Computed values

With r2SCAN, we obtain for ZrHfSi$_{2}$O$_{8}$ [Cm, no. 8] a mean distance from the Si site to its 5 nearest neighbours of 1.792 Å.